formula	symmetry	case	functional	bulk modulus B [GPa]	observed
Ir2Cu	P4/mmm	-	PET-OMat-S (machine-learned potential)	211	-
CsCl-type TiRu	-	-	PBEsol	235	-
TiN	Fm-3m	cell parameters taken from HfN	PBEsol	115	unstrained TiN (Fm-3m): bulk modulus 292 GPa
NaCu2	Fd-3m	-	PET-OMat-S (machine-learned potential)	59	-
Ta5CrC3Si3	Cm	-	SevenNet-0 (machine-learned potential)	214	-
HfNbTi2O8	Cm	-	SevenNet-l3i5 (machine-learned potential)	163	-
Hf2RuNi	Immm	-	PET-OMat-S (machine-learned potential)	168	-
HfC	Fm-3m	cell parameters taken from TaC	PBEsol	393	unstrained HfC (Fm-3m): bulk modulus 241 GPa (298 K)
CoAuSn8	C222	-	PBE	55	-
InGaO3	R32	-	MACE-MPA-0 (machine-learned potential)	173	-
Rh2Cu3Al3	P-6m2	-	SevenNet-l3i5 (machine-learned potential)	137	-
La2Si2O7	P21/m	-	MACE-MPA-0+D3(BJ) (machine-learned potential)	94	-